DFT results

| Crystal | Case | Method | Remark | Thermodynamically stable charge state with EF at the valence band maximum of amorphous ZrO₂ [e] | Charge state of lowest formation energy at the conduction band minimum of amorphous ZrO₂ [e] |
|---|---|---|---|---|---|
| near-interfacial V_O in an amorphous ZrO₂/Al₂O₃ bilayer, both layers amorphous | 3.1 Å into the amorphous ZrO2 from interface 2, at a site bonded to 2 Zr | r²SCAN | one site in one model; shallow levels aren't counted; a lower structure may be missing | 2 | 0.00 |
| an O vacancy near the interface of amorphous ZrO2 on amorphous SiO2 | 2.7 Å into the amorphous ZrO2 from interface 1, at a site bonded to 3 Zr | r²SCAN | one site in one model; shallow levels aren't counted; includes a wider rearrangement of the stack; a lower structure may be missing | 2 | 0.00 |